Simulation summary

At the M06-SX level, Br6 Cd1 Li2 Sn1 (No. 146) ((10-10) plane strained biaxially by +1.5%) shows a calculated min. direct gap of 3.861 eV.

According to r²SCAN+rVV10, Ge1 Li4 N6 Sn1 Sr3 (No. 8) has a calculated min. direct gap of 2.410 eV.

According to r²SCAN, Ag1 Al1 In4 Se8 (No. 111) has a calculated min. direct gap of 0.962 eV.

At the DD-RSH-CAM level, Cs3SO4F (P-43m) shows a calculated min. direct gap of 9.221 eV.

According to PBE0, Cd2 S5 Se1 Zn4 (No. 160) has a calculated min. direct gap of 3.006 eV.

According to HSE, Hg1 Mg1 Te2 (No. 31) (under an applied pressure of 2 GPa) has a calculated min. direct gap of 1.486 eV.

At the HSE06+D3 level, As2 Se3 (No. 164) (under an applied pressure of 1 GPa) shows a calculated min. direct gap of 0.889 eV. As measured, As2 Se3 (phase not stated) at ambient pressure has a smallest direct gap of 2.2 eV (single crystal, optical absorption and photoconduction).

At the HSEsol level, Sb2SSeTe (P21/m) shows a calculated min. direct gap of 0.611 eV.